Simulation summary

Compound & Symmetry & Theory & ΔH$_f$ [eV/atom] \\
\hline
CaMgPt$_2$Sc & I-4m2 & r2SCAN & -0.98 \\